Computed values

YSi2 (P6/mmm), In substituting for Y, 1 in 8 / rMS-RPBEl / ΔE_sub: 3.5 eV
TiCoSi (P-62m, no. 189), Ni_Co, 1 in every 9 substituted / SCAN+rVV10 (remark: doubtful: it includes the strain energy of another functional's geometry) / ΔE_sub: -0.2 eV
Pt2Ge (I4/mmm), Bi substituting for Ge, 1 in 8 / HSE06 / ΔE_sub: 1.7 eV
AlGeP (P3m1, no. 156), In_Ge (next to 1 Al and 3 Ge), 1 in every 8 substituted / HSE06 (remark: doubtful: it includes the strain energy of another functional's geometry) / ΔE_sub: 1.4 eV
Sr2Ti3O8 (C2/m, no. 12), In_Ti (site 2 of 2), 1 in every 6 substituted / HSE06 (remark: doubtful: it includes the strain energy of another functional's geometry) / ΔE_sub: 7.5 eV
Hf2GaAl3 (R-3m, no. 166), Mn_Hf, 1 in every 8 substituted / PET-OMat-S (machine-learned potential) / ΔE_sub: 1.9 eV
Ti4C3O (Cmmm), B substituting for C (site 2 of 2), 1 in 12 / OFR2 (remark: doubtful: it includes the strain energy of another functional's geometry) / ΔE_sub: 1.0 eV
Mg5ZnO6 (R32), Cd substituting for Zn, 1 in 4 / r²SCAN+SOC / ΔE_sub: 1.3 eV
Pd3In7 (Im-3m, no. 229), Ta_In (7-fold site), 1 in every 28 substituted / HSE06 / ΔE_sub: 2.4 eV
WPt6Ag (P4/mmm, no. 123), Li_Ag, 1 in every 4 substituted / HSE06 / ΔE_sub: -1.6 eV
HfZrCN (P3m1), Mo substituting for Hf (next to 6 C), 1 in 8 / PET-OMAD-S (machine-learned potential) / ΔE_sub: 1.1 eV
Hf2Zr2S7Te (Pm, no. 6), Se_S (site 3 of 7), 1 in every 14 substituted / PET-OMAD-S (machine-learned potential) (remark: doubtful: it includes the strain energy of another functional's geometry) / ΔE_sub: 0.4 eV
Cs2TaSBr5 (I4mm), I substituting for Br (site 2 of 2), 1 in 20 / r2SCAN / ΔE_sub: 0.7 eV
Ba8Pd3P (R-3m, no. 166), S_P, 1 in every 4 substituted / PET-OMAD-S (machine-learned potential) / ΔE_sub: -1.6 eV
Sc6AlSn (P4/mmm, no. 123), Sb_Sn, 1 in every 4 substituted / r2SCAN / ΔE_sub: -0.3 eV
In5Ga3P4As4 (R3m, no. 160), Sb_P (site 3 of 4), 1 in every 12 substituted / SOGGA (remark: doubtful: it includes the strain energy of another functional's geometry) / ΔE_sub: 0.7 eV
B-vanadia, Ag_V, 1 in every 8 substituted / HSE06 (remark: doubtful: it includes the strain energy of another functional's geometry) / ΔE_sub: 12.4 eV
Rb3WO3F3 (R3), S substituting for O, 1 in 9 / r2SCAN / ΔE_sub: 2.5 eV
KRhTe2 (P-3m1, no. 164), Co_Rh, 1 in every 9 substituted / MACE-MPA-0 (machine-learned potential) / ΔE_sub: 1.0 eV
ZrInSeS (R3m, no. 160), Hf_Zr, 1 in every 7 substituted / r2SCAN (remark: doubtful: it includes the strain energy of another functional's geometry) / ΔE_sub: -0.2 eV
ZrSnS2Se2 (C2/m, no. 12), Te_Se (next to 1 Sn and 2 Zr), 1 in every 8 substituted / HSE06+D3(BJ) / ΔE_sub: 0.8 eV
TiNiSnS3, As_Sn in a sheet, 1 in every 6 substituted / r2SCAN / ΔE_sub: -0.2 eV
NiAs-type aluminium phosphide, Sb_P, 1 in every 18 substituted / r2SCAN / ΔE_sub: 1.7 eV
IrIn6 (P4/mmm, no. 123), Cu_Ir, 1 in every 4 substituted / HSE06 (remark: doubtful) / ΔE_sub: 0.8 eV